Within r²SCAN+rVV10, CuInZrTe3 in No. 63 is found to have a shortest Cu–Te bond length of 2.59 Å, a shortest Zr–Te bond length of 2.91 Å and a shortest In–Te bond length of 3.32 Å.
TbYH2I4 in No. 187 was studied in r²SCAN+rVV10, where its shortest Tb–H bond length equals 2.30 Å, its shortest Y–H bond length equals 2.30 Å, its shortest Tb–I bond length equals 3.12 Å and its shortest Y–I bond length equals 3.12 Å.